Simulation summary

shorted FeCAP made of (001)-oriented Pca21 Hf0.5Zr0.5O2 and (111)-oriented, titanium-terminated TiN electrodes, 8 cation planes thick, ordered alloy, rock-salt TiN strained to fit the film, abrupt single-domain model, polarization counted from cubic fluorite, with 1/2 O removed and 1/2 F added for each outermost cation at its top interface, polarized away from the top interface, planes counted from the interface that the polarization points away from by r²SCAN+rVV10 (remark: not checked against measurements; the film became distorted at an interface) -> mean Bader charge per cation in cation plane 1 2.12 e, mean Bader charge per cation in cation plane 2 2.66 e, mean Bader charge per cation in cation plane 3 2.67 e, mean Bader charge per cation in cation plane 4 2.67 e, mean Bader charge per cation in cation plane 5 2.67 e, mean Bader charge per cation in cation plane 6 2.64 e